1. Al(C$_{2}$H$_{5}$)$_{2}$/RuAl(110) with mixed Al/Ru termination: r²SCAN+rVV10//rev-vdW-DF2 (remark: the same calculation in rev-vdW-DF2 missed its lab check; the slab's lower magnetic state isn't used) ΔE$_{f}$ (vs. Al(s), CH$_{4}$(g), H$_{2}$(g)) 1.00 eV
2. HCOO on the Rh(111) surface at a hexafluoroacetylacetonate precoverage of 1.3 nm⁻², 1.57 nm² cell, hfac: hexafluoroacetylacetonate: r²SCAN+rVV10//rev-vdW-DF2 (remark: the same calculation in rev-vdW-DF2 missed its lab check on clean surfaces; the slab's lower magnetic state isn't used) formation energy referenced to gas-phase H$_{2}$O, CH$_{4}$ and H$_{2}$ 1.04 eV
3. CH$_{2}$ on PF$_{3}$-precovered Ru(0001) (2.9 PF$_{3}$/nm²), lateral cell area: 1.02 nm²: r²SCAN+rVV10//rev-vdW-DF2 (remark: the same calculation in rev-vdW-DF2 missed its lab check on clean surfaces) formation energy referenced to gas-phase CH$_{4}$ and H$_{2}$ 0.42 eV, change in adsorbate binding energy from the clean surface (positive = weakened, negative = strengthened) 0.05 eV
4. interstitial O in amorphous In-Ga-Zn oxide (In:Ga:Zn = 2:1:3), mean over sites, Fermi level at the conduction band minimum, against ½O2: r2SCAN meta-GGA (remark: a learned potential made the glass; not checked against measurements, and a related check on crystals missed) formation energy of the defect in the -2 charge state -0.62 eV
5. silver [Fm$\bar{3}$m], neutral lattice vacancy: RPBE on r²SCAN geometries (remark: not checked against measurements) defect formation energy 0.64 eV
6. Al vacancy in the near-interface region of SiO$_{2}$ on polar-face Al$_{0.25}$Ga$_{0.75}$N, 0.6 Å into the Al0.25Ga0.75N from interface 1, the metal face, (0001), of Al0.25Ga0.75N against SiO2, at a site bonded to 3 N + 1 O, Fermi level at the VBM of Al0.25Ga0.75N, against fcc Al: HISS (remark: one site in one model; includes a wider rearrangement of the stack; a hybrid's energy for a metal is a doubtful reference; not checked against measurements) formation energy, charge state +2 3.71 eV, formation energy, charge state +1 5.84 eV
7. CHN(CH)CH$_{2}$CHN/CoSi$_{2}$(110) with mixed Co/Si termination: RPBE//rev-vdW-DF2 (remark: the same calculation in rev-vdW-DF2 missed its lab check) formation energy referenced to gas-phase CH$_{4}$, NH$_{3}$ and H$_{2}$ 7.30 eV
8. niobium disilicide [P6$_{2}$22], neutral silicon vacancy, rich limits from the elemental reference phases or the onset of spontaneous vacancy formation, neglecting secondary compound phases: optB86b-vdW on r²SCAN geometries (remark: not checked against measurements) formation energy under Nb-rich conditions 1.63 eV, formation energy under Si-rich conditions 2.43 eV
9. Ni(PF$_{3}$)$_{3}$ on the Al-terminated (10$\bar{1}$1) surface of Ni$_{2}$Al$_{3}$: RPBE//rev-vdW-DF2 (remark: the same calculation in rev-vdW-DF2 missed its lab check; some starts fell apart, so it may be short-lived) formation energy relative to Ni(s), HF(g), PH$_{3}$(g) and H$_{2}$(g) -4.74 eV
10. Cl on O's site in amorphous Ga-Zn oxide (Ga:Zn = 5:1), at an O site originally bonded to Ga at 1.79 Å, Ga at 1.88 Å, Ga at 1.91 Å, Fermi level at the conduction band minimum, against ½Cl2 and ½O2: DD-PBE0 (remark: a learned potential made the glass; not checked against measurements; one site in one model) formation energy of the defect in the +1 charge state 3.98 eV
11. V_O near the a-Al$_{2}$O$_{3}$/1L-MoS$_{2}$ interface, 3-coordinate site (bonded to Al) in a-Al$_{2}$O$_{3}$, 2.8 Å away from interface 2, electron chemical potential at the single-layer MoS$_{2}$ VBM, O$_{2}$ molecules as reservoir: r²SCAN+rVV10 (remark: one site in one model; a nearby site is lower; a lower state of another sort isn't counted; a lower structure may be missing; not checked against measurements) formation energy, charge state +2 2.44 eV
12. interstitial H near the interfaces of the ZrO$_{2}$/SiO$_{2}$ stack on Si(001), 1.4 Å into the amorphous ZrO2 from interface 3, the second interface of SiO2 with ZrO2, bonded to 1 O at charge +1, bonded to 2 Zr at charge -1, Fermi level at the VBM of Si, against H2 molecules: HSE06 hybrid DFT (remark: one site in one model; the H stays a proton, with its electrons on the stack's own atoms; not checked against measurements) formation energy, charge state 0 0.95 eV
13. Al(C2H5)3Cl adsorbed on Al-terminated NiAl(100): rev-vdW-DF2 (remark: this method missed its lab check) formation energy relative to Al(s), CH$_{4}$(g), HCl(g) and H$_{2}$(g) 0.97 eV
14. interstitial O in amorphous Ga-Zn oxide (Ga:Zn = 1:2), at a site where it rests at charge 0 as a peroxide ion, with O bonded to Zn at 1.97 Å, Zn at 2.04 Å, Zn at 2.20 Å, and O bonded to Zn at 2.01 Å, Ga at 2.20 Å, Zn at 2.50 Å, Fermi level at the conduction band minimum, against ½O2: r2SCAN meta-GGA (remark: a learned potential made the glass; not checked against measurements, and a related check on crystals missed; one site in one model) formation energy of the defect in the -2 charge state -1.48 eV
15. a-In-Sn-Zn-O (In:Sn:Zn = 1:1:1) containing an H_i defect, averaged over sites, Fermi level at E$_{C}$, chemical potential from ½H$_{2}$: DD-PBE0 (remark: a learned potential made the glass; not checked against measurements) formation energy of the defect in the +1 charge state -0.71 eV, formation energy E$_{form}$ at net charge -1, using only hydride-type structures at net charge -1 1.11 eV
16. V_O near the a-HfO$_{2}$/1L-WS$_{2}$ interface, 4-coordinate site (bonded to Hf) in a-HfO$_{2}$, 3.0 Å away from interface 2, electron chemical potential at the single-layer WS$_{2}$ VBM, O$_{2}$ molecules as reservoir: HSE06+D3(BJ) (remark: one site in one model; a nearby site is lower; a lower state of another sort isn't counted; a lower structure may be missing; not checked against measurements) formation energy, charge state +2 1.91 eV
17. interstitial H near the Al$_{2}$O$_{3}$/Ge(001) interface, 2.2 Å into the Ge from interface 2, the lower (001) face of Ge against Al2O3, bonded to 1 O at charge +1, bonded to 1 Ge at charge -1, Fermi level at the VBM of Ge, against H2 molecules: HSE06 hybrid DFT (remark: one site in one model; its depth differs with its charge; not checked against measurements) formation energy, charge state +1 -0.44 eV
18. V_As near the HfO$_{2}$/GaAs(110) interface, 0.9 Å into the GaAs from interface 1, the upper (110) face of GaAs against HfO2, at a site bonded to 3 Ga + 1 Hf, Fermi level at the VBM of GaAs, against grey As: HSE06 hybrid DFT (remark: one site in one model; the defect moves or rebonds away from this site; includes a wider rearrangement of the stack; not converged with the cell's size; not checked against measurements) formation energy, charge state -2 3.80 eV, formation energy, charge state -3 4.75 eV
19. extra carbon atom in an interstitial position near the SiO$_{2}$/SiC(1$\bar{1}$00) boundary (4H polytype), 5.1 Å into the amorphous SiO2 from interface 2, bonded to 1 O + 1 Si at charge +2, bonded to 1 O + 2 Si at charge -2, Fermi level at the VBM of 4H-SiC, against graphite: r2SCAN meta-GGA (remark: one site in one model; includes a wider rearrangement of the stack; its depth differs with its charge; not checked against measurements) formation energy, charge state -1 6.99 eV
20. interstitial hydrogen near the interface of amorphous SiO$_{2}$ on (010) β-Ga$_{2}$O$_{3}$, 5.3 Å into the β-Ga2O3 from interface 2, bonded to 1 O at charge +1, bonded to 1 O at charge -1, Fermi level at the VBM of β-Ga2O3, against H2 molecules: r2SCAN meta-GGA (remark: one site in one model; not checked against measurements) formation energy, charge state +1 -2.08 eV
21. an O vacancy near the interface of Al2SiO5 on GaN(0001), 2.5 Å into the amorphous Al2SiO5 from interface 2, the N face, (000-1), of GaN against Al2SiO5, at a site bonded to 1 Al + 1 Si, Fermi level at the VBM of GaN, against O2 molecules: r2SCAN meta-GGA (remark: one site in one model; a nearby site is lower; a lower state of another sort isn't counted; not converged with the cell's size; a lower structure may be missing; not checked against measurements) formation energy, charge state +2 2.03 eV
22. interstitial H near the SiO$_{2}$/GaN(1$\bar{1}$00) interface, 3.5 Å into the amorphous SiO2 from interface 2, bonded to 1 O at charge +1, bonded to 1 Si at charge -1, Fermi level at the VBM of GaN, against H2 molecules: HSE06 hybrid DFT (remark: one site in one model; its depth differs with its charge; not checked against measurements) formation energy, charge state +1 -2.24 eV
23. SiF$_{3}$ on Si-precovered (14.8 nm⁻²), Si-terminated Mo$_{3}$Si(110), lateral cell area: 1.35 nm²: RPBE//rev-vdW-DF2 (remark: the same calculation in rev-vdW-DF2 missed its lab check on clean surfaces; the surface itself rearranges; the layer has a lower arrangement that the search missed) formation energy referenced to gas-phase HF, SiH$_{4}$ and H$_{2}$ -3.79 eV, change in adsorbate binding energy from the clean surface (positive = weakened, negative = strengthened) -0.02 eV
24. Si vacancy near the interface of a pseudomorphically strained Si layer on Si$_{0.75}$Ge$_{0.25}$(001), 2.1 Å into the Si0.75Ge0.25 from interface 1, at a site bonded to 4 Si, Fermi level at the VBM of Si0.75Ge0.25, against Si: HSE06 hybrid DFT (remark: one site in one model; not checked against measurements) formation energy, charge state -2 5.39 eV
25. adsorbed N atom on N(CH$_{3}$)$_{2}$-precovered Mo(110), N(CH$_{3}$)$_{2}$ precoverage 4.5 × 10¹⁴ cm⁻², lateral cell area: 1.12 nm²: rev-vdW-DF2 (remark: this method missed its lab check on clean surfaces) formation energy referenced to gas-phase NH$_{3}$ and H$_{2}$ -0.93 eV, change in adsorbate binding energy from the clean surface (positive = weakened, negative = strengthened) 0.01 eV
26. a-In-Si-Zn-O (In:Si:Zn = 3:1:2) containing an H_i defect, averaged over sites, Fermi level at E$_{C}$, chemical potential from ½H$_{2}$: HSE06 hybrid DFT (remark: a learned potential made the glass; not checked against measurements) formation energy of the defect in the +1 charge state -0.68 eV, formation energy E$_{form}$ at net charge -1, using only hydride-type structures at net charge -1 0.95 eV
27. H_i near the a-Al$_{2}$O$_{3}$/a-SiO$_{2}$ interface, 3.6 Å inside a-SiO$_{2}$ from interface 1, coordinated by 1 O (q = +1) or 1 Si (q = -1), E$_{F}$ = E$_{V}$ of a-Al$_{2}$O$_{3}$, H$_{2}$ molecule reference: r2SCAN meta-GGA (remark: one site in one model; its depth differs with its charge; not checked against measurements) formation energy, charge state +1 -2.20 eV, formation energy, charge state -1 3.74 eV
28. interstitial O near the interface of SiO$_{2}$ on Si$_{0.75}$Ge$_{0.25}$(110) strained to Si, 3.3 Å into the amorphous SiO2 from interface 1, bonded to 2 Si at charge 0, bonded to 2 Si at charge -2, Fermi level at the VBM of Si0.75Ge0.25, against O2 molecules: HSE06 hybrid DFT (remark: one site in one model; its rebonding leaves an atom further out short of a bond; not converged with the cell's size; not checked against measurements) formation energy, charge state -2 -0.83 eV
29. Al vacancy in the near-interface region of Si$_{3}$N$_{4}$ on polar-face Al$_{0.25}$Ga$_{0.75}$N, 3.9 Å into the Al0.25Ga0.75N from interface 2, the N face, (000-1), of Al0.25Ga0.75N against Si3N4, at a site bonded to 4 N, Fermi level at the VBM of Al0.25Ga0.75N, against fcc Al: HISS (remark: one site in one model; the defect moves or rebonds away from this site; not converged with the cell's size; a hybrid's energy for a metal is a doubtful reference; not checked against measurements) formation energy, charge state -3 17.15 eV
30. amorphous InGaZnO$_{4}$ (quenching rate = 270 K/ps) with one O atom replaced by F, at an O site with original Zn–O bonds of 1.87 and 1.98 Å and In–O bonds of 2.08 and 2.22 Å, E$_{F}$ at the CBM, referenced to ½F$_{2}$ and ½O$_{2}$: DD-PBE0 (remark: a learned potential made the glass; not checked against measurements; one site in one model) formation energy of the defect in the +1 charge state -0.74 eV
31. nitrogen substituting for oxygen near the interface of amorphous Al$_{2}$O$_{3}$ on amorphous InGaZn$_{4}$O$_{7}$, 2.3 Å into the amorphous Al2O3 from interface 1, at a site bonded to 4 Al, Fermi level at the VBM of amorphous InGaZn4O7, against N2 molecules and O2 molecules: r2SCAN meta-GGA (remark: one site in one model; includes a wider rearrangement of the stack; not converged with the cell's size; its depth differs with its charge; not checked against measurements) formation energy, charge state +2 4.09 eV
32. O_i near the a-HfO$_{2}$/a-InGa$_{3}$Zn$_{2}$O$_{8}$ interface, 1.1 Å into the amorphous InGa3Zn2O8 from interface 1, bonded to 1 Hf + 1 O at charge +2, bonded to 1 Ga + 1 Hf + 1 In at charge -2, Fermi level at the VBM of amorphous InGa3Zn2O8, against O2 molecules: r2SCAN meta-GGA (remark: one site in one model; not checked against measurements) formation energy, charge state +1 0.21 eV, formation energy, charge state 0 0.84 eV